Calculated properties

r²SCAN+U predicts that the (110) face of orthorhombic Al₂Cu₂O₅ (space group Pna2₁) has an ionization energy of 5.71 eV.